{"formula": "O₄PoTh", "sg": "#123", "xc": "r2SCAN meta-GGA", "volume [Å³/atom]": 14.1}
{"formula": "AlAsCdSe", "sg": "#160", "xc": "r²SCAN+rVV10", "energy of formation [eV/atom]": -0.66}
{"formula": "MgNdNiSb₂", "sg": "#25", "xc": "r2SCAN meta-GGA", "volume [Å³/atom]": 24.5}
{"formula": "Cu Σ5(310) GB with B", "xc": "Our DFT code (PBE)", "segregation energy [eV per solute]": -1.25, "embrittling potency [eV per solute]": -0.775, "segregation energy of the least bound solute [eV]": -1.25, "boundary expansion [Å]": 0.480}
{"formula": "Ba₂InRh₃", "sg": "#166", "xc": "r2SCAN meta-GGA", "net moment [μB/atom]": 0.00}
{"formula": "Mg3PN", "sg": "Pnma", "xc": "HSE06 hybrid DFT", "calculated least direct gap [eV]": 2.37}
{"formula": "K₂SiF₆:Mn4+ (P = 8 GPa)", "xc": "VASP and PySCF (embedded CASSCF)", "²E level [eV]": 2.635, "Stokes shift of ⁴T2 [eV]": 0.354, "emission energy [eV]": 2.408}
{"formula": "Co₂RuSb₃Zr₃", "sg": "#156", "xc": "r2SCAN meta-GGA", "energy of formation [eV/atom]": -0.72}
{"formula": "Cl₂CsI", "sg": "#166", "xc": "the study of doping limits (r²SCAN+rVV10, against HSE06's band edges)", "n-type doping limit below the conduction-band bottom [eV]": 1.13, "p-type doping limit above the valence-band top [eV]": 0.10, "lower doping limit [eV]": 0.10}
{"formula": "Zr₃Si₅ on silicon doped at 3 × 10²⁰ cm⁻³ with aluminum occupying 3/3 of the sites in plane 1", "xc": "PBEsol interface lineup with HSE06 bulk band edges including spin-orbit coupling", "electron barrier [eV]": 0.542}
{"formula": "(1 0 2)-oriented Al₂Te₄Zn surface", "sg": "#82", "xc": "r²SCAN+rVV10", "semilocal ionisation energy [eV]": 5.65, "semilocal electron affinity [eV]": 3.75}
{"formula": "Ge PKA in GaAs (ε = +2%)", "xc": "VASP (LDA)", "displacement threshold [eV]": 8.06, "barrier against return [eV]": 0.552, "pair's relaxation volume [Å³]": 2.75}
{"formula": "half-Heusler BiCuMg", "xc": "r2SCAN meta-GGA", "energy of formation [eV/atom]": -0.15}
{"formula": "BiAlTeO6", "sg": "P312", "xc": "r²SCAN+D4, averaged at 300 K", "mean hole mass [mₑ]": 0.68}
{"formula": "Rh/Si(110) interface with an interlayer of 3 atomic layers of AlP", "xc": "GGA-PBEsol", "log10 of the density of mid-gap states [per eV and cm²]": 13.18, "work of separation [J/m²]": 2.21}
{"formula": "δ-AuSn", "xc": "GGA-PBE", "net moment [μB/atom]": 0.00}
{"formula": "CCaN₂", "sg": "#62", "xc": "r²SCAN+U, at the ground state's structure", "estimated depth of Eu²⁺'s 5d level below the conduction band [eV]": 0.85}
{"formula": "PPrPt", "sg": "#187", "xc": "r2SCAN meta-GGA", "volume [Å³/atom]": 20.7}
{"formula": "PdTl₂", "sg": "#225", "xc": "r²SCAN+rVV10", "density [g/cm³]": 11.92, "energy above competing phases [meV/atom]": 51, "cohesive energy [eV/atom]": 3.18, "states at Fermi level [per eV per atom]": 0.36}
{"formula": "Si: silicon with 1 B and 2 Zn added, and 1 Si removed, in charge state +1, structure e18ee6", "xc": "Our DFT code (PBEsol)", "energy from the start [eV]": -2.23}
{"formula": "SnS doped to 10^18.8 cm⁻³ with sodium and grown at 375 °C with the anion chemical potential a fraction 1 of the way from the anion-poor to the anion-rich limit", "xc": "VASP (PBEsol with hybrid band edges)", "remark": "an upper limit", "log10 of the compensating charge per cm³": 12}
{"formula": "Co2HfSi", "sg": "Fm-3m", "xc": "r2SCAN meta-GGA", "density [g/cm³]": 10.39, "energy above competing phases [meV/atom]": 70, "cohesive energy [eV/atom]": 5.69, "states at Fermi level [per eV per atom]": 0.17}
{"formula": "4H-SiC, doped with 10^20.4 cm⁻³ Al, grown at 2200 °C with anion share 1 and 10^−1 bar of hydrogen, annealed at 1200 °C", "xc": "VASP (PBEsol with hybrid band edges)", "remark": "hydrogen from H2 or its compound with the anion, whichever gives it the lower chemical potential", "log10 of the holes per cm³": 18.08, "acceptor level [eV]": 0.354, "supersaturation [eV]": 0.0354}
{"formula": "AcAlN₂", "sg": "#122", "xc": "r²SCAN+rVV10", "net moment [μB/atom]": 0.00}
{"formula": "HfOS", "sg": "#198", "xc": "r²SCAN+rVV10", "calculated band gap [eV]": 3.25}
{"formula": "Ba3Cu2Au2", "sg": "Immm", "case": "(010) surface", "xc": "GGA-PBE", "work function [eV]": 2.29}
{"formula": "KSn2H", "sg": "P3m1", "xc": "r²SCAN+rVV10", "density [g/cm³]": 4.14, "cohesive energy [eV/atom]": 2.76}
{"formula": "FeLi₃O₄", "sg": "#65", "xc": "r²SCAN+U", "density [g/cm³]": 3.61, "energy above competing phases [meV/atom]": 79, "states at Fermi level [per eV per atom]": 0.14}
{"formula": "CuAu-ordered AlCuSe₂", "experiment": "AlCuSe2 (chalcopyrite, I-42d): electronic permittivity = 6.3 (from refractive index squared)", "xc": "r2SCAN meta-GGA", "electronic permittivity by r2SCAN": 6.80}
{"formula": "Lu4In2Se7", "sg": "Amm2", "case": "(010) surface, another cut", "xc": "r²SCAN+rVV10", "surface energy [J/m2]": 0.49}
{"formula": "Al₃CoO₆", "sg": "#148", "xc": "r²SCAN+U", "calculated band gap [eV]": 3.23}
{"formula": "RbBiGaF7", "sg": "P-1", "xc": "r2SCAN meta-GGA", "density [g/cm³]": 5.27, "energy above competing phases [meV/atom]": 34, "cohesive energy [eV/atom]": 4.03}